| compound | system | theory | remark | energy relative to the average O site, charge +1 [eV] |
|---|---|---|---|---|
| interstitial H in non-crystalline InGaZnO$_4$ | mean over O sites bonded to 3 In + 1 Ga | r2SCAN | a learned potential made the glass; not checked against measurements | 0.10 |